First-principles data

At the PBEsol level, the (001) surface of CsBH4 (F-43m) (14.4 Å film) shows an IP of 6.37 eV.
According to PBEsol, ZnCd₂Se₃(110) surface (Cmc2₁) (12.3-Å-thick slab) has an IP of 5.73 eV.
At the PBEsol+D3(BJ) level, a slab model of the (100) surface of Al₂CaSe₄ (roughly 7 angstroms thick, using the ordered phase's crystallographic axes, outermost selenium atoms replaced by sulfur) shows an IP of 6.35 eV.
At the r2SCAN level, CaGeSeO₆(112̄0) surface (P312) (4.9-Å-thick slab) shows an IP of 6.77 eV.